DFT results

When NaCaHoBr6 in P-31c is calculated with r2SCAN+rVV10, the electron DOS effective mass is 3.9 m_0, the CB effective density of states at 300 K is 1.9e+20 per cm³, the gap to the next-higher conduction band is 0.00 eV, the effective mass of a hole (m*h) is 1.8 m_0, the m*_DOS,h is 2.8 m_0 and the hole effective density of states (Nv) at 300 K is 1.2e+20 per cm³.

We ran r2SCAN on Ba4ZnTiTa2O12 in I4_1/amd and found that its electron DOS effective mass is 4.1 m_0, its CB effective density of states at 300 K is 2.1e+20 per cm³, its gap to the next-higher conduction band is 0.00 eV, its effective mass of a hole (m*h) is 0.80 m_0, its m*_DOS,h is 3.1 m_0 and its hole effective density of states (Nv) at 300 K is 1.3e+20 per cm³.